{"formula": "WGeSi", "sg": "Fmm2", "case": "As atom occupying a Si lattice site (site 2 of 3), 1 out of 12", "xc": "SevenNet-l3i5 (machine-learned potential)", "substitutional energy [eV]": 1.13}
{"formula": "Be2PN3", "sg": "Cmc21", "case": "Se atom occupying a N lattice site (next to 3 Be and 1 P), 1 out of 18", "xc": "PBEsol", "remark": "doubtful: two programs disagree under PBEsol", "substitutional energy [eV]": 6.55}